Simulation summary

- NbO [Pm3̄m], Pb on the Nb site (Pb_Nb), site fraction 1/12: DFT (PBEsol) density of states within about 0.4 eV of the Fermi level 0.391 states/eV per atom
- Y₃Ir₇B₂ [C2/m]: DFT (PBEsol) density of states within about 0.4 eV of the Fermi level 0.730 states/eV per atom
- ZrTa₂NbN₄ [P6̄m2], neutral interstitial H (Hᵢ), 32-site supercell: DFT (r2SCAN) density of states within about 0.4 eV of the Fermi level 0.232 states/eV per atom
- YRu4P2 [P42/mnm]: DFT (LDA) density of states within about 0.4 eV of the Fermi level 0.769 states/eV per atom
- Zr₂Co [I4/mcm]: r2SCAN+SOC density of states within about 0.4 eV of the Fermi level 1.030 states/eV per atom
- Ti₃WSi₈ [C222], neutral Si vacancy (V_Si) (next to 5 Si, 4 Ti and 1 W), 24-site supercell: DFT (PBEsol) density of states within about 0.4 eV of the Fermi level 0.384 states/eV per atom
- MgPt₂Ga [P4/mmm], neutral Pt vacancy (V_Pt), 32-site supercell: HLE17 density of states within about 0.4 eV of the Fermi level 0.320 states/eV per atom
- Ba₅Pt₂In [Fmmm], Cd on the In site (Cd_In), site fraction 1/4: hybrid DFT (HSE06) density of states within about 0.4 eV of the Fermi level 0.633 states/eV per atom
- TiNb₁₀ [C2/m]: BEEF-vdW density of states within about 0.4 eV of the Fermi level 1.491 states/eV per atom
- ScPdSi [P31m]: optB88-vdW density of states within about 0.4 eV of the Fermi level 0.550 states/eV per atom
- CaYSc₂Se₄ [P2/m], neutral Se vacancy (V_Se) (next to 1 Ca, 3 Sc and 2 Y), 32-site supercell: DFT (LDA) density of states within about 0.4 eV of the Fermi level 0.536 states/eV per atom
- Nb3B2 [P4/mbm]: DFT (r2SCAN) density of states within about 0.4 eV of the Fermi level 0.303 states/eV per atom